DFT results

orthorhombic Li1 N3 Si2 (space group Cmc21), H_i^0, 36-atom cell by r2SCAN => max. displacement of host atoms 0.513 Å
orthorhombic ordered Hf0.75Zr0.25O2 (space group Amm2), V_O^0 (site 1 of 6), 24-atom cell by PBE => max. displacement of host atoms 0.099 Å
Cs2NaAlCl6 (space group Fm-3m), neutral Cl vacancy, 30-atom cell by PBEsol => max. displacement of host atoms 0.088 Å
alpha-B, Li_i^0, 48-atom cell by r2SCAN => max. displacement of host atoms 0.073 Å
monoclinic B4 Co1 Fe1 Ni2 (space group Pm), Ni_B^0 (site 3 of 4), 32-atom cell by LDA => max. displacement of host atoms 0.197 Å
orthorhombic Al1 Ga1 N1 P1 (space group Pmm2), V_Al^0, 32-atom cell by PBEsol => max. displacement of host atoms 0.639 Å
stumpflite (PtSb), H_i^0, 32-atom cell by PBE => max. displacement of host atoms 0.215 Å
rhombohedral ordered Ge0.25Si0.75 (space group R3m), F_i^0, 32-atom cell by PBEsol => max. displacement of host atoms 0.311 Å